At the r2SCAN level, Sn-segregated Mo(110)/wz-AlN(000$\bar{1}$) coincidence interface, N-terminated (solute at the most open of the Mo sites, 0.84 nm² of interface per solute, matching 6:5 surface unit cells, rotated 19.5°, AlN at 1.4% and -0.6% strain) (remark: not checked against measurements; an idealized interface, with no sites tried inside the AlN) shows a segregation energy from substitutional solution in bulk molybdenum (negative when the solute is bound) of 0.07 eV.